DFT results

r2SCAN predicts that Ca-Hf co-doped wurtzite AlN with 25% Ca and 25% Hf on the cation sites (zero pressure, one Al24Ca12Hf12N48 SQS, single-domain state) (remark: not checked against measurements) has an elastic constant C11 of 230 GPa, an elastic constant C12 of 129 GPa, an elastic constant C13 of 108 GPa, an elastic constant C33 of 156 GPa and an elastic constant C44 of 77 GPa.

r2SCAN predicts that Pca21-phase Hf0.5Zr0.5O2 doped with 6.25% Al and 3.12% Ce (cation-site basis) and containing 1.56% compensating O vacancies (O-site basis) (stress-free, one Zr15Hf14Al2CeO63 SQS, monodomain, 1 = long axis, 3 = polarization direction with fluorite as the nonpolar reference) (remark: not checked against measurements) has an elastic constant C11 of 325 GPa, an elastic constant C22 of 383 GPa, an elastic constant C33 of 372 GPa, an elastic constant C23 of 129 GPa, an elastic constant C13 of 100 GPa and an elastic constant C12 of 131 GPa.

r2SCAN predicts that Ge-substituted wurtzite Zn0.67Mg0.33O (cation-site fraction 2.08%) with compensating cation vacancies (cation-site fraction 2.08%) (zero pressure, one Zn30Mg16GeO48 SQS, single-domain state) (remark: not checked against measurements) has an elastic constant C11 of 195 GPa, an elastic constant C12 of 113 GPa, an elastic constant C13 of 96 GPa, an elastic constant C33 of 172 GPa and an elastic constant C44 of 42 GPa.

PBEsol predicts that Al-doped polar orthorhombic HfO2 (Pca2₁) with Al on 12.5% of cation sites and charge-compensating vacancies on 3.12% of O sites (stress-free, one Hf28Al4O62 SQS, monodomain, 1 = long axis, 3 = polarization direction with fluorite as the nonpolar reference) (remark: not checked against measurements; a more distorted form of the stress-free polar phase is lower) has an elastic constant C11 of 254 GPa, an elastic constant C22 of 349 GPa, an elastic constant C33 of 334 GPa, an elastic constant C23 of 112 GPa, an elastic constant C13 of 62 GPa and an elastic constant C12 of 101 GPa.

r²SCAN+rVV10 predicts that wurtzite GaN with In on 50% of the cation sites (stress-free, one quasi-random Ga24In24N48 cell, single domain) (remark: not checked against measurements) has an elastic constant C11 of 279 GPa, an elastic constant C12 of 125 GPa, an elastic constant C13 of 100 GPa, an elastic constant C33 of 296 GPa and an elastic constant C44 of 68 GPa.

PBEsol gives polar orthorhombic (Pca21) Hf0.5Zr0.5O2 with Y on 18.8% of the cation sites and compensating vacancies on 4.69% of the O sites (stress-free, one quasi-random Hf13Zr13Y6O61 cell, single domain, axis 1 the long one and 3 along the polarization as counted from fluorite) (remark: not checked against measurements; the polar phase is strongly distorted; a more distorted form of the stress-free polar phase is lower) an elastic constant C11 of 330 GPa, an elastic constant C22 of 367 GPa, an elastic constant C33 of 355 GPa, an elastic constant C23 of 124 GPa, an elastic constant C13 of 105 GPa and an elastic constant C12 of 133 GPa.

r2SCAN predicts that wurtzite AlN alloyed with Sc at 33.3% of the cation sites (zero pressure, one Al32Sc16N48 SQS, single-domain state) has an elastic constant C11 of 313 GPa, an elastic constant C12 of 147 GPa, an elastic constant C13 of 131 GPa, an elastic constant C33 of 213 GPa and an elastic constant C44 of 103 GPa.

LDA gives Zn-Nb co-doped wurtzite GaN with 8.33% Zn and 4.17% Nb on the cation sites (zero pressure, one Ga42Zn4Nb2N48 SQS, single-domain state) (remark: not checked against measurements) an elastic constant C11 of 342 GPa, an elastic constant C12 of 138 GPa, an elastic constant C13 of 107 GPa, an elastic constant C33 of 372 GPa and an elastic constant C44 of 88 GPa.

LDA predicts that Lu-doped polar orthorhombic ZrO2 (Pca2₁) with Lu on 6.25% of cation sites and charge-compensating vacancies on 1.56% of O sites (ε_biax = +2%, (001) film, one Zr30Lu2O63 SQS, monodomain, axes: 1 long, 3 along P (P = 0 in fluorite)) (remark: not checked against measurements) has an elastic constant C11 of 306 GPa, an elastic constant C22 of 360 GPa, an elastic constant C33 of 337 GPa, an elastic constant C23 of 115 GPa, an elastic constant C13 of 100 GPa and an elastic constant C12 of 108 GPa.

LDA predicts that the ferroelectric orthorhombic phase of HfO2 with 25% Zr on cation sites, the dopants filling neighbouring cation layers perpendicular to [100] one after another (no applied stress, Hf24Zr8O64 model cell, single-domain crystal, axis convention: 1 the longest axis, 3 parallel to P on the fluorite-referenced branch) (remark: not checked against measurements) has an elastic constant C11 of 426 GPa, an elastic constant C22 of 413 GPa, an elastic constant C33 of 395 GPa, an elastic constant C23 of 139 GPa, an elastic constant C13 of 134 GPa and an elastic constant C12 of 172 GPa.

HSE06 predicts that Ge-substituted wurtzite AlN (cation-site fraction 12.5%) with compensating cation vacancies (cation-site fraction 4.17%) (zero pressure, one Al40Ge6N48 SQS, single-domain state) (remark: not checked against measurements) has an elastic constant C11 of 374 GPa, an elastic constant C12 of 128 GPa, an elastic constant C13 of 99 GPa, an elastic constant C33 of 352 GPa and an elastic constant C44 of 112 GPa.

PBEsol predicts that Al-doped polar orthorhombic Hf0.75Zr0.25O2 (Pca2₁) with Al on 12.5% of cation sites and charge-compensating vacancies on 3.12% of O sites (stress-free, one Hf21Zr7Al4O62 SQS, monodomain, 1 = long axis, 3 = polarization direction with fluorite as the nonpolar reference) (remark: not checked against measurements) has an elastic constant C11 of 259 GPa, an elastic constant C22 of 351 GPa, an elastic constant C33 of 335 GPa, an elastic constant C23 of 117 GPa, an elastic constant C13 of 69 GPa and an elastic constant C12 of 108 GPa.

LDA predicts that polar orthorhombic ZrO2 (space group Pca2₁) ((001) film, equibiaxial strain +2%, single domain, long axis labelled 1, polarization axis labelled 3 with its sense taken from the fluorite parent) (remark: not checked against measurements) has an elastic constant C11 of 315 GPa, an elastic constant C22 of 372 GPa, an elastic constant C33 of 338 GPa, an elastic constant C23 of 114 GPa, an elastic constant C13 of 95 GPa and an elastic constant C12 of 108 GPa.

PBEsol predicts that wurtzite AlN with Li on 12.5% of the cation sites and Hf on 25% of the cation sites (stress-free, one quasi-random Al30Hf12Li6N48 cell, single domain) (remark: not checked against measurements) has an elastic constant C11 of 264 GPa, an elastic constant C12 of 131 GPa, an elastic constant C13 of 121 GPa, an elastic constant C33 of 137 GPa and an elastic constant C44 of 100 GPa.

PBEsol gives polar o-HfO2 with 75% of the cations replaced by Zr (stress-free, one Zr24Hf8O64 SQS, monodomain, 1 = long axis, 3 = polarization direction with fluorite as the nonpolar reference) (remark: not checked against measurements) an elastic constant C11 of 375 GPa, an elastic constant C22 of 382 GPa, an elastic constant C33 of 370 GPa, an elastic constant C23 of 127 GPa, an elastic constant C13 of 114 GPa and an elastic constant C12 of 149 GPa.

PBEsol predicts that wurtzite Al0.67Sc0.33N alloyed with La at 8.33% of the cation sites ((0001) monodomain film, in-plane biaxial strain +1%, a single quasi-random Al28Sc16La4N48 configuration) (remark: not checked against measurements) has an elastic constant C11 of 236 GPa, an elastic constant C12 of 131 GPa, an elastic constant C13 of 120 GPa, an elastic constant C33 of 177 GPa and an elastic constant C44 of 83 GPa.